First-principles data

At the DFT (PBEsol) level, trigonal AlGe₂La in P3̄m1, No. 164 shows a formation energy from the elements of -0.6 eV/atom.